[r2SCAN+rVV10] ThWB₄ [No. 65]: shear elastic modulus = 204 GPa, Young's modulus = 475 GPa
[r2SCAN+rVV10] Pb₂BrClF₂ [No. 129]: total magnetic moment per atom = 0.0 μB/atom
[r2SCAN] Mg₄Al₆O₁₂S(110) surface [No. 217]: surface energy = 1.6 J/m²
[r2SCAN] crednerite CuMnO₂: E_form = -1.5 eV/atom
[a fit to the RPA's screening (on r2SCAN's bands)] ordered Mg₀.₅Hg₀.₅Te [No. 160]: inverse screening length = 1.10 Å⁻¹
[r2SCAN] Li₃Ni₄Al₂ [No. 164]: shear elastic modulus = 63 GPa, Young's modulus = 156 GPa
[r2SCAN] AgZn2InTe4 [I-4], temperature: 300, carriers: electrons, doping: 19: P-wave modulus M as provided to AMSET = 71 GPa
[r2SCAN] Pd₂CuSn [No. 51]: total magnetic moment per atom = 0.0 μB/atom
[PBEsol] Ta5N6 [P63/mcm], (11-23) surface: WF = 3.9 eV
[an optimally tuned hybrid (PBE-based)] ilmenite-type CuVO₃ [No. 148]: tuned short-range Fock exchange fraction α = 17.2 %, spread of the WF selected for tuning = 3.32 Å²
[HSE06] ordered GaSb₀.₁₂₅As₀.₈₇₅ [No. 216]: total magnetic moment per atom = 0.0 μB/atom
[r2SCAN+rVV10] β-PbO: barrier height for layer gliding = 5.25 meV/Å², sliding energy barrier (higher value if there are two interlayer gaps) = 5.25 meV/Å²